DFT results

- gas-phase Ag⁻ loss from Ag(PF₃)⁻ with PF₃ as the neutral fragment: ωB97M-V//ωB97X-D3(BJ) (remark: not checked against measurements) 0 K dissociation energy 0.33 eV
- W at the coincidence interface of Mo(110) with Ru(0001), one solute atom per 1.05 nm², matched at 15:16 surface cells, rotated by 24.7°, Ru strained by 3% and 0.9%: DFT (r2SCAN) (remark: not checked against measurements; an idealized interface, with no sites tried inside the Ru) solute energy on the Ru cleavage surface minus that on a substitutional site in bulk Mo (negative means segregation) 1.48 eV
- Co (space group P6₃/mmc, No. 194), Ta on Co's site at the basal ⟨a⟩ edge dislocation, b = 1/3⟨11-20⟩, line direction ⟨1-100⟩, slip plane (0001), one defect per 8.7 Å of dislocation line: RPBE (remark: the same calculation in r2SCAN missed its lab check in other metals) E_b to the dislocation, positive if attractive 0.40 eV
- AlN (space group P6₃mc, No. 186), basal 30° Shockley partial, Burgers vector 1/3⟨1-100⟩, line along ⟨11-20⟩, glide plane (0001), core structure: Al core: glide set, with its core atoms paired along the line; N core: glide set, unreconstructed, dipole array with cores 14 Å apart: DFT (r2SCAN) (remark: not checked against measurements; the cell has little or no gap, so it may not be converged) d_min(Al-N) at the N core 1.81 Å, longest Al–N bond length in the N dislocation core 1.96 Å
- OH-terminated amorphous SiO₂ (4.1 OH nm⁻²), N atom (in C9H24HfN3; bonded to 2 C and Hf; one of 2 alike) of the adsorbed product of the step O-H* + Hf(NEtMe)4 → O-Hf(NEtMe)3* + HNEtMe, coverage 0.69 × 10¹⁴ cm⁻²: r2SCAN ΔSCF on r2SCAN+rVV10 geometries (remark: not checked against measurements; one small patch, and a learned potential made the glass; the surface is metastable, as it has a lower form; the product may have lower forms) binding-energy offset of the N 1s photoemission line from that of N bonded to one Hf and 2 C in Hf(NMeEt)4 gas 0.54 eV, ΔBE_initial-state(N 1s) vs. N bonded to 2 C and Hf in Hf(NEtMe)4(g) 1.00 eV, final-state contribution to the N 1s core-level shift relative to N bonded to 2 C and Hf in gas-phase Hf(NEtMe)4 -0.46 eV
- gas-phase reaction Rh(EtCp)(CO)2 + NH3 → Rh(NH2)(CO)2 + EtCpH: ωB97M-V//PBE0-D3(BJ) (remark: not checked against measurements) ΔH(298 K) of reaction 189.7 kJ/mol, reaction free energy at 298 K and 1 bar 178 kJ/mol, reaction free energy at 500 K and 1 bar 169 kJ/mol, reaction free energy at 700 K and 1 bar 159 kJ/mol
- a-GaZnO (Ga:Zn = 1:1), Ga atom (bonded to 4 O; 2.52 Å from the defect) at interstitial H (charge -1; as a hydroxyl; nearest metals Ga at 2.4 Å, Ga at 2.5 Å, Zn at 2.5 Å, Ga at 2.7 Å and Ga at 2.9 Å): HSE06 on r2SCAN geometries (remark: such values missed their lab check; a learned potential made the glass; metals trap two of the electrons, and in HSE06 such forms are almost never as stable as charge +1; includes a lasting rearrangement of the glass; the sign means little, as η is near 1) ⁷¹Ga NMR quadrupolar coupling parameter C_Q -20.1 MHz
- freestanding HfO₂ membrane with (111) faces and 5 cation layers, derived from the polar oIII polymorph (Pca2_1), polar axis along c, 2 O replaced by NH on each surface per 45 Å² cell: r2SCAN+rVV10 (remark: not checked against measurements) energy of the uncleaved crystal above the bulk monoclinic phase (space group P21/c) 44.8 meV per cation
- CH3C(CH2)NH2 adsorbed on Si-terminated NiSi2(111): rev-vdW-DF2 shortest C-Si distance (adsorbate C, surface Si) 2.06 Å, max. C-C bond length (adsorbate) 1.48 Å, C-N bond length of the adsorbed species 1.33 Å
- oxygen vacancy near the a-HfO₂/a-SiO₂ interface, d = 0.3 Å from interface 1 into a-HfO₂, first shell 1 Hf / 1 Si: hybrid DFT (HSE06) (remark: one site in one model; a lower structure may be missing; this method missed its lab check) trap energy E_T − E_V for the +2/0 transition, with respect to the a-HfO₂ valence band 3.16 eV, trap depth below the conduction band of amorphous HfO₂, +2/0 transition 2.39 eV, trap energy E_T − E_V for the +2/0 transition, with respect to the a-SiO₂ valence band 3.99 eV, trap depth below the conduction band of amorphous SiO₂, +2/0 transition 3.48 eV
- GaN, V_N-V_Ga complex, μ_tot(q = +2) = 2 μB, μ_tot(q = +1) = 1 μB: DFT (r2SCAN) (remark: from an extrapolated curve; such barriers missed their lab check, and real ones can be far lower) classical electron capture barrier at charge +2 from the configuration coordinate diagram 2.38 eV
- WC (space group P6̄m2, No. 187), free-standing 0.73 nm thick (11-20) film, 5-monolayer film, J ∥ [0001], 300 K: RPBE on rescaled r2SCAN geometries (remark: not checked against measurements; functionals differ widely on its moments) G_ball/W 5.30 G₀/nm, G_ballistic/A 0.560 ×10¹⁵ S/m², bulk-normalized ballistic conductance per area 2.45, conductivity relative to bulk at the same constant relaxation time 1.86
- bare (110)-oriented molybdenum surface, ordered monolayer of the phosphonic acid C12H11O3P (R-PO(OH)2 → RPO3H* + ½ H2, R = biphenyl-4-yl), 4.09 molecules per square nanometre, with 2 in the computational cell: r2SCAN+rVV10 on rev-vdW-DF2 geometries (remark: this kind of calculation missed its lab check; such changes were mostly too negative) change in work function after coating (Δφ) -2.60 eV
- Ge atom dissolved interstitially in amorphous Si₃N₄, 0 charge state, average over supercells: DFT (r2SCAN) (remark: a learned potential made the glass) Bader net charge q_B of Ge at the top of the migration barrier 0.58 e, net spin moment at the migration saddle point 0 μB, NN distance of Ge (migration transition state, TS) 1.94 Å, E_strain of the glass (transition state of migration) 5.77 eV
- an isolated pair of neutral Br and La atoms, lowest electronic state found, classical scattering by the repulsive part of the potential, by centre-of-mass energy: scalar-relativistic MP2 (remark: not checked against measurements; less sure, as one determinant describes the pair poorly) elastic momentum-transfer cross section Q_m at 100 eV 5.65 Å², elastic momentum-transfer cross section Q_m at 300 eV 3.44 Å², elastic momentum-transfer cross section Q_m at 1000 eV 1.84 Å², elastic momentum-transfer cross section Q_m at 3000 eV 0.962 Å²
- α-Al2O3 (space group R-3c), Co on Al's site, neutral, 1e20 defects/cm³, averaged over directions: PBEsol (partly with r2SCAN force constants) + T-matrix and Boltzmann transport (remark: the same calculation in r2SCAN missed its lab check) κ_ph at T = 200 K 62.0 W/(m K), κ_ph at T = 400 K 23.8 W/(m K), κ_ph at T = 600 K 15.3 W/(m K)